Computed values

HfZn in Pm-3m, (110) surface by DFT (PBEsol) -> surface energy 2.0 J/m²
ZrAl2Ge in I4/mmm by r2SCAN meta-GGA -> energy of formation -0.5 eV per atom